Q: What does transition-state theory on ωB97M-V//r2SCAN+rVV10 give for bis(cyclopentadienyl)ruthenium adsorbed on dried amorphous SiO2, with strained, exposed Si and 1.4 free OH per nm² (1.45 nm² cell) (remark: not checked against measurements; one patch of a glass that a learned potential made; the slab has a lower form)?
A: The Arrhenius activation energy for molecular desorption (250 °C) is 0.73 eV, the lg(k_des/s⁻¹), molecular desorption, T = 150 °C is 7.6, the lg(k_des/s⁻¹), molecular desorption, T = 250 °C is 9.3, the lg(k_des/s⁻¹), molecular desorption, T = 350 °C is 10.4 and the lg(k_des/s⁻¹), molecular desorption, T = 450 °C is 11.2.

Task: estimate the transition-state theory on rev-vdW-DF2//r2SCAN+rVV10 result for MoCl5 adsorbed on a full inhibitor layer of phenylphosphonic acid (bound by PhPO3H2 → PC6H6O3* + ½ H2; 2.0 per nm²), less one molecule per cell, on bare W(110) surface (1.48 nm² cell) (remark: not checked against measurements; with estimated vibrations).
Answer: Arrhenius activation energy for molecular desorption (400 °C) 6.05 eV, lg(k_des/s⁻¹), molecular desorption, T = 250 °C -39.6, lg(k_des/s⁻¹), molecular desorption, T = 400 °C -26.6 and lg(k_des/s⁻¹), molecular desorption, T = 550 °C -18.4